Within r²SCAN+rVV10, Al substituting for Co at the coincidence interface of Si-terminated CoSi2(111) with two sheets of graphene (one solute atom per 1.10 nm², matched at 3:7 surface cells, rotated by 10.9°, graphene strained by 0.1% and 0.1%) (remark: the same calculation in r2SCAN missed its lab check; an idealized interface, with no sites tried inside the graphene) is found to have a solute-induced change in the work of separation per solute atom in the Rice-Wang model, solute on the CoSi$_{2}$ side after fracture (negative = embrittling) of -0.04 eV and a solute-induced change in the work of separation per unit area, with the solute left on the CoSi$_{2}$ fracture surface of -0.01 J/m².